Simulation summary

| Compound | Symmetry | System | Method | Remark | Result |
|---|---|---|---|---|---|
| Eu3(BO3)2 | C2/c | - | r2SCAN and HSE06 | - | static dielectric constant κ 9.3 |
| FeRuTe4 | P2/m | - | DFT-r2SCAN | without LO-TO splitting | top zone-centre optical mode 261 cm^-1 |
| La2Fe2O3S2 | I4/mmm, #139 | - | DFT-r2SCAN | - | phonon free energy at 50 K 43 meV per atom; phonon free energy at 100 K 40 meV per atom; phonon free energy at 200 K 26 meV per atom; phonon free energy at 298 K 2 meV per atom; phonon free energy at 600 K -113 meV per atom; phonon free energy at 1000 K -324 meV per atom |
| thiogallate-type cadmium thioaluminate | - | valence-band holes | r2SCAN+SOC | - | maximum PF/τ at room temperature 29 ×10¹⁰ W/(m K² s); maximum PF/τ at 600 K 34 ×10¹⁰ W/(m K² s); maximum PF/τ at 900 K 36 ×10¹⁰ W/(m K² s) |